First-principles data

MACE-MPA-0 (machine-learned potential) run on cesium tungsten iodide Cs2WI6 (Fm-3m, no. 225) finished: shear modulus (Hill average) = 2.29 GPa, Young's modulus (Hill average) = 6.09 GPa, elastic constant C11 = 8.29 GPa, elastic constant C12 = 4.66 GPa, elastic constant C44 = 2.69 GPa, Poisson's ratio (Hill average) = 0.327
PET-OMAD-S (machine-learned potential) run on chalcopyrite MgSnAs2 finished: shear modulus (Hill average) = 20.43 GPa, Young's modulus (Hill average) = 53.78 GPa, elastic constant C11 = 65.90 GPa, elastic constant C12 = 40.12 GPa, elastic constant C13 = 40.43 GPa, elastic constant C33 = 65.82 GPa
EAM (force field) run on Pd3Fe (Pm-3m), on the lattice of Ni3Fe finished: shear modulus (Hill average) = 97.71 GPa, Young's modulus (Hill average) = 275.2 GPa, elastic constant C11 = 548.0 GPa, elastic constant C12 = 477.2 GPa, elastic constant C44 = 187.2 GPa, Poisson's ratio (Hill average) = 0.408
PET-MAD-S 1.6 (machine-learned potential) run on PbSiC2 (P3m1, no. 156) finished: shear modulus (Hill average) = 89.91 GPa, Young's modulus (Hill average) = 223.8 GPa, elastic constant C11 = 277.3 GPa, elastic constant C12 = 84.59 GPa, elastic constant C13 = 66.43 GPa, elastic constant C33 = 326.2 GPa